Cu2SiTe4Zn [Amm2, #38] by r²SCAN+rVV10 -> net moment 0.00 μB per atom
rubidium magnesium iodide [R-3, #148] by r²SCAN+rVV10 -> net moment 0.00 μB per atom
Ga5PdSr3 [P-62m, #189] by r2SCAN -> net moment 0.00 μB per atom
BiO4Tl5 [P2/m, #10] by optB86b-vdW -> net moment 0.00 μB per atom
ClPS [Ama2, #40] by r²SCAN+D4 -> net moment 0.00 μB per atom
spinel zinc cobaltite by r²SCAN+U -> net moment 0.00 μB per atom
Cu2ITe [P4mm, #99] by r²SCAN+rVV10 -> net moment 0.00 μB per atom
Ir3P2Sc3Sn [P-6m2, #187] by r2SCAN -> net moment 0.00 μB per atom
TbZnSbTe [P3m1] by r2SCAN (remark: 4f moments left out) -> net moment 0.00 μB per atom
CuLiPd2 [R-3m, #166] by PBEsol -> net moment 0.00 μB per atom
corundum-type titanium(III) oxide [R-3c, #167] by PBEsol -> net moment 0.00 μB per atom
AgScSe2 [R-3m] by HSE06 -> net moment 0.00 μB per atom